Computed values

Li3Mn2Fe3O8 (space group P1, #1) by r2SCAN, by a search for non-collinear orders -> total magnetic moment allowing for noncollinear order 1.43 μB per formula unit
Fe4Pt9Au3 (space group Pm-3m) by r2SCAN, by a search for non-collinear orders -> total magnetic moment allowing for noncollinear order 0.00 μB per formula unit
BaMn3O4 (space group I-42m) by r2SCAN+U, by a search for non-collinear orders -> total magnetic moment allowing for noncollinear order 1.60 μB per formula unit